Simulation summary

- Lu6YOs3 (P4/mmm): r2SCAN, from the elastic constants v$_L$ (polycrystal) 3.25 km/s, shear-wave speed in the polycrystal 1.83 km/s, Debye characteristic temperature from elastic data 205 K
- SrZn$_2$P$_2$ (P-3m1): r2SCAN, from the elastic constants v$_L$ (polycrystal) 5.40 km/s, shear-wave speed in the polycrystal 3.22 km/s, Debye characteristic temperature from elastic data 385 K
- Ce$_2$N$_2$S (P-3m1): r2SCAN, from the elastic constants v$_L$ (polycrystal) 5.68 km/s, shear-wave speed in the polycrystal 3.13 km/s, Debye characteristic temperature from elastic data 398 K
- PdPt2S6 (P3m1): r2SCAN+rVV10, from the elastic constants v$_L$ (polycrystal) 3.63 km/s, shear-wave speed in the polycrystal 2.10 km/s, Debye characteristic temperature from elastic data 232 K